* SnGeSiN4 (P21/m), -3% biaxial strain in the (001) plane: LDA volume 12.3 A^3/atom
* MoOs2Al (Fm-3m): GGA-PBE elastic stiffness coefficient c44 140.8 GPa, polycrystalline Poisson's ratio ν (Hill average) 0.319, polycrystalline longitudinal sound velocity 5.500 km s⁻¹, transverse acoustic velocity vT in polycrystalline form 2.838 km s⁻¹, Debye temperature derived from elastic moduli 388.4 K